Simulation summary

HSE06 run on HgMgSi₂As₄ in Fmm2 (remark: doubtful: it includes the strain energy of another functional's geometry) finished: ΔE vs. I4̄ order = 94.68 meV per atom
B3PW91 run on SnZrPtSe₆ in P3̄1c (remark: doubtful: it includes the strain energy of another functional's geometry) finished: ΔE vs. P312 order = 2.488 meV per atom